DFT results

A surface Ru atom (bonded to 2 H and 9 Ru; level with the adsorbate-free surface's top heavy atom) beside reacted O3 (split into H2O2 (with H2 from the slab, on Ru) and O (on Ru)) on Ru(0001), with a full layer of H in fcc hollows (coverage 0.99 per nm²) was studied in r2SCAN ΔSCF on r2SCAN+rVV10 geometries (remark: other products may be lower), where its Fermi-referenced Ru 3d5/2 XPS binding energy calibrated to a single measured peak equals 279.71 eV, its ΔBE(Ru 3d5/2) vs. the substrate peak equals -0.28 eV, its initial-state term of ΔE_B(Ru 3d5/2) relative to the substrate line equals -0.23 eV and its final-state (screening) contribution to the Ru 3d5/2 binding energy shift from the substrate line equals -0.05 eV.
Within HSE06-D3(BJ)//r2SCAN+rVV10, the reaction Ga(CH3)* + F* + CH4(g) → Ga(CH3)2* + HF(g) at a top Ga atom (originally bonded to 3 F and 2 O) on fluorine-passivated β-Ga₂O₃(010) with 11.6 fluorine atoms per nm² (1.37 nm² cell) (remark: not checked against measurements; a state may be metastable; the surface is metastable, as it has a lower form) is found to have an energy change on ligand uptake of 1.94 eV.
Within harmonic transition-state theory on optB88-vdW//rev-vdW-DF2, the reaction SiH3Br* → SiH2Br* + H* on Si-terminated hexagonal MoSi2(10-11) (remark: the same calculation in rev-vdW-DF2 missed its lab check on barriers; the saddle is mainly another motion than the bond's breaking; further bonds break past the saddle) is found to have a log₁₀ of the forward rate constant k_f (s⁻¹) at 200 °C of 9.4, a log₁₀ of the forward rate constant k_f (s⁻¹) at 300 °C of 9.8, a log₁₀ of the forward rate constant k_f (s⁻¹) at 400 °C of 10.1, a log10 of the reverse rate constant in s⁻¹ at 300 °C, per site at unit coverages of 4.4 and a log10 of the reactive sticking coefficient at 300 °C of -1.7.
Within LDA, wurtzite-structure GaN with 33.3% of its cation sites occupied by Sc ((0001) film at -3% biaxial strain, one quasi-random Ga32Sc16N48 cell, uniform polarization reversal through the layered hexagonal structure) (remark: the same calculation in r2SCAN+rVV10 missed its lab check; real films switch at far lower fields) is found to have a forward-switching intrinsic E_c, from the steepest gradient of the energy–polarization path of 40.0 MV/cm and an ideal coercive field from the steepest point of the switching energy profile, backward of 43.0 MV/cm.
rutile TiO2 ((001) film at -2% biaxial strain, space group P42/mnm, the ideal rutile cell's axes a ≤ b) was studied in r2SCAN+rVV10 (remark: this method missed its lab check; r2SCAN+rVV10 missed a lab check of how strain shifts anatase's soft mode; undoped rutile TiO2 comes out much too soft), where its soft-mode frequency along the a axis equals 143 cm-1, its ω_soft (E ∥ b) equals 143 cm-1, its soft-mode frequency along the c axis equals 137 cm-1, its fractional soft-mode contribution to ε_ion along a equals 0.96, its relative contribution of the soft mode to the lattice dielectric constant along b equals 0.96 and its soft-mode dielectric strength normalised to the sum over all polar phonons (E ∥ c) equals 1.
Within PBEsol on HSE06 geometries, the model's 2 O atoms bonded to one Hf, one In and one Zn in the amorphous In3GaZn2O8 in a stack of amorphous HfO2 on amorphous In3GaZn2O8 (remark: atoms' shifts narrowly missed their lab check; one small model of the interface) is found to have a mean initial-state O 1s core-level shift (CLS), referenced to the average BE inside the a-In₃GaZn₂O₈ of -0.31 eV, a minimum initial-state ΔBE(O 1s) vs. mean line in the a-In₃GaZn₂O₈ interior of -0.43 eV and a max initial-state ΔE_B(O 1s) relative to the average E_B inside the amorphous In₃GaZn₂O₈ of -0.20 eV.
Within r2SCAN with spin–orbit coupling, delta-TiN (remark: not checked against measurements) is found to have a ρ₀λ product (constant mean free path approximation) of 6.00 ×10⁻¹⁶ Ω m².
interstitial H₂ in low-density a-InGaZnO₄ (4.75 g/cm³) (mean over sites beside voids, Fermi level at the conduction band minimum, against H2 gas) was studied in HISS (remark: a learned potential made the glass; not checked against measurements), where its energy of formation at charge 0 with H₂ remaining intact equals -0.10 eV.
Within rev-vdW-DF2, the SiHN(CH₃)₂ adsorbate on (021)-oriented C49 TiSi₂ terminated by its Si plane (lattice constants a < c < b) is found to have a net QTAIM charge on the adsorbate of -0.36 e, a work function change upon adsorption at one adsorbate per 1.36 nm² of -0.75 eV and a highest harmonic vibrational frequency of the adsorbate of 3017 cm-1.
Within transition-state theory on HSE06-D3(BJ)//r2SCAN+rVV10, the reaction O-H* + AlMe2(OiPr) → O-AlMe2* + iPrOH (AlMe2(OiPr) = isopropoxodimethylaluminium) at a full inhibitor layer of acetic acid (bound by AcOH + OH* → C2H3O2* + H2O; 3.4 per nm²) on amorphous SiO₂ with 4.1×10¹⁴ OH/cm² (1.45 nm² cell, gas at 10 Pa) (remark: not checked against measurements; one patch of a glass that a learned potential made; the slab has a lower form; with estimated vibrations) is found to have a base-10 logarithm of the per-site net rate in s⁻¹ at 150 °C, assuming no competing reactions of 0.8, a base-10 logarithm of the per-site net rate in s⁻¹ at 250 °C, assuming no competing reactions of 0.2 and a base-10 logarithm of the per-site net rate in s⁻¹ at 350 °C, assuming no competing reactions of -0.4.
bixbyite-type In₂O₃(111) prehydroxylated with 3.4 OH/nm² in bridge sites, after uptake of 3.4 HF/nm² (1.78 nm² cell) was studied in r2SCAN+rVV10 (remark: a rebuilt layer, which a real surface needn't reach; from a provisional projection), where its initial-state average ICOHP of the back bonds to In left unbroken, for surface O that gains 1 added H neighbors equals -3.93 eV and its mean ICOHP of remaining oxygen–indium back bonds after the modification at surface O attached to 1 added H equals -3.10 eV.
Within RPBE, a lone Ir adatom on an Ta-doped Ir(111) surface (1/4 of top-layer sites substituted) (remark: the same calculation in r2SCAN+rVV10 missed its lab check on metal adatoms; the added element's arrangement is assumed) is found to have an energy of adsorption from the free atom (negative for stable adsorption) of -5.356 eV.
the second TS in the Si-Ge bond-breaking reaction of the SiGe model cluster Si(GeH₃)(OH)₂-GeH₃ with H₂F₃⁻(aq) (3 further explicit waters, etchant at 1 mol/L, associative path; at this point: 2 H transfers) was studied in ωB97M-V/SMD//B3LYP-D4, where its bond order (Wiberg) of the Si–Ge linkage to the departing fragment equals 0.89, its IAO charge on the central Si atom equals 1.23 e and its IAO atomic charge on the departing Ge atom equals 0.13 e.
Within RPBE + Boltzmann transport with electron-phonon scattering, Li₂IrGa (F4̄3m) (remark: the same calculation in r2SCAN missed its lab check on Hall coefficients for a constant mean free path) is found to have a low-field Hall coefficient R_0 at T = 295 K of 0.802 ×10⁻¹⁰ m³/C and a phonon-limited Hall mobility μ_H at 295 K of 11 cm²/Vs.
Within HISS, sulfur at a substitutional site (S(Ge)) in diamond-cubic Ge (net spin 1 μB at charge +1 and 0 μB at charge 0) (remark: it has rearranged away from the named sites; such values missed their lab check) is found to have a vertical luminescence energy for conduction-band electron capture, initial defect charge +1 of 0.24 eV, an E_opt (vertical), electron photoionization to the conduction band from charge 0 of 1.04 eV and a vertical photoionisation energy for hole release from charge state +1 of 0.82 eV.
Within DD-r2SCAN, a silver interstitial defect (Agᵢ) in 4H-SiC (P6₃mc) (net spin 1 μB at charge +2 and 0 μB at charge +1, in a metastable form at charge +1) (remark: such values missed their lab check) is found to have a spectral width of the emission at T = 0 K (e⁻ capture, initial q = +2) of 0.37 eV.